the product complex of the gas-phase abstraction Ir(Me-amd)(CO)2 + NH2 → Ir(CH3NC(CH3)NCH2)(CO)2 + NH3, doublet; Me-amd: N,N'-dimethylacetamidinate / ωB97X-D3(BJ) / C-H distance (bond that the reaction breaks) 2.54 Å / C-H Mayer bond order (bond that the reaction breaks) 0.00 / N-H distance (bond that the reaction forms) 1.02 Å / N-H Mayer bond order (bond that the reaction forms) 0.96